DFT results

formula & system & method & remark & result \\
\hline
one tin atom on an unsupported 1T-phase ZrS2 monolayer with one sulfur vacancy on the upper side & as adsorbed, bottom-side approach & r²SCAN+rVV10 & the spin state depends on the k-mesh & Hirshfeld moment of Sn 0.04 μB; net spin moment 2 μB \\
titanium substituted for nickel at the (101) twin boundary in MnP-structured NiSi & one impurity atom per 1.01 nm² & PBEsol & not checked against measurements; the fracture surfaces are metastable & Rice-Wang change in the work of separation per solute atom (negative if embrittling) (solute left where the cleavage finds it) -0.78 eV \\
the aqueous cleavage of the Si-N bond of Si(NH2)2F-NHSiH3 (a cluster model of silicon nitride) by HF2⁻ & 1 further explicit water, etchant at 1 mol/L, associative path & LC-ωPBE-D3(BJ)/SMD//B3LYP-D4 & this method missed its lab check; probably overstates the barrier, as another protonated group would leave first; with so few waters the separated reactants lie too high, so the etchant seems too reactive; ωB97M-V's Si-N barriers are far below those from measured etch rates & Gibbs energy barrier at 25 °C (largest rise from the reactants or any minimum reached first) 49.7 kJ/mol; log10 of the Eyring rate per bond in s⁻¹ (25 °C, 1 mol/L of etchant) 4.1 \\
CH3OH(ads) → CH2OH(ads) + H(ads) on Rh(111) at a CO precoverage of 9.9 nm⁻² & A = 1.01 nm² & harmonic transition-state theory on RPBE//rev-vdW-DF2 & the barrier may be too high, as the path starts above the reactants' lowest state; the reactant is unbound in this method, so this means little & log10 of the forward rate constant in s⁻¹ (200 °C) 5.0; log10 of the forward rate constant in s⁻¹ (300 °C) 6.4; log10 of the forward rate constant in s⁻¹ (400 °C) 7.4 \\
monolayer MoSe2 with an adsorbed Ru_5 cluster & most favorable lying-down configuration & r²SCAN+rVV10 & the flat form isn't level & shortest Ru-Ru distance within the cluster 2.28 Å; shortest distance to a surface Se atom 2.29 Å; net Bader charge on the cluster 0.51 e; net Hirshfeld spin moment on the cluster 0.0 μB; adhesion energy against the free cluster frozen in this shape (positive if bound) 5.03 eV \\
gas-phase dissociation RuMe4 → RuMe3 + CH3 & - & B2GP-PLYP-D3(BJ)//ωB97X-D3(BJ) & not checked against measurements & bond dissociation energy at 0 K 2.71 eV \\
threefold-coordinated Ge defect (bonded to three Ge) to which H is added, near the interface of HfO2 on (001)-oriented Ge & 0.6 Å deep in Ge, interface 2, bottom Ge(001)/HfO2 interface & HSE06 & one site in one model; a lower structure may be missing; not checked against measurements & binding energy (positive if bound) relative to interstitial H 5.3 Å into the Ge (Fermi level at the VBM of Ge) 1.86 eV; binding energy (positive if bound) relative to interstitial H 5.3 Å into the Ge (Fermi level at mid-gap of Ge) 1.86 eV; binding energy (positive if bound) relative to interstitial H 5.3 Å into the Ge (Fermi level at the CBM of Ge) 1.38 eV \\
gas-phase ion-pair dissociation e⁻ + RuOI2 → RuI2⁺ + O⁻ + e⁻ & - & B2GP-PLYP-D3(BJ)//ωB97X-D3(BJ) & not checked against measurements; a ground state's spin is unsure & thermochemical threshold energy at 0 K 12.25 eV \\